Computed values

ordered Sr0.5Ca1.5PI (R-3m), rubidium on the strontium site; the study of a defect (r2SCAN, along one configuration coordinate); acceptor-related photoluminescence bandwidth (room temperature) 0.34 eV; defect Huang-Rhys factor S 13.7
PdGeSb (P21/c); r2SCAN meta-GGA; crystallographic density Dx 8.13 g/cm^3; energy relative to competing phases 34 meV atom⁻¹; crystal binding energy relative to isolated atoms 3.79 eV/atom; DOS at EF 0.12 per eV per atom
Mg2SI2 (P-3c1); HSE06 hybrid DFT; calculated bandgap 3.49 eV
MgBeSi2P4(103) surface (I-4); r2SCAN meta-GGA (remark: may be polar); surface formation energy 1.05 J m-2
Ba4Mn4MoO3(PO4)(P2O7)3 (P1); r2SCAN+U; energy change from FM to the most stable non-FM ordering -15 meV per magnetic atom
YAgS4 (P4/nbm), (001) surface, against: TiO2; band alignment (HSE06, as a correction to r2SCAN+rVV10); HSE06 conduction band minimum of the most stable surface referenced to the rutile TiO2 CBM 2.39 eV; VBO relative to rutile TiO2 (HSE06, positive for a VBM below that of the rutile) -4.18 eV; min(CBO, VBO) with respect to rutile TiO2 (HSE06) -4.18 eV
Cs2Hf4Ta2N9 (C2/m); r2SCAN+rVV10; net magnetization 0.00 μB per atom
Tl3Lu3WO12 (R3), neutral oxygen vacancy defect; r2SCAN meta-GGA; change in total cell magnetization due to one vacancy 0.00 μB